First-principles data

Formula & Case & Theory & Remark & Activation energy from the adsorbed state [eV] & TS energy vs. separated reactants [eV] & Reverse barrier from the adsorbed products [eV] & Effective energy barrier including the desorption step (largest climb from any state to any later state) [eV] \\
\hline
α-cristobalite SiO$_2$(101) with 4.9 single Si-OH groups per nm² & reaction O-H* + Hf(MeCp)2Me(OMe) → O-Hf(MeCp)Me(OMe)* + MeCpH (first ligand exchange), surface cell area 1.63 nm² & rev-vdW-DF2//r2SCAN+rVV10 & r2SCAN+rVV10 missed its lab check on barriers & 1.22 & 0.18 & 0.81 & 1.22 \\
hydrogen-covered silicon (001)-2×1 surface with its in-plane lattice parameter changed by +3.0% & reaction SiH4(g) + H* → SiH3* + H2(g) (exchange with a surface group; the molecule's Si atom gives one of its own H atoms to the leaving group, and takes the surface's) at a surface Si atom, surface cell area 2.51 nm² & ωB97M-V//r2SCAN+rVV10 & not checked against measurements & 2.46 & 2.17 & 2.28 & 2.46 \\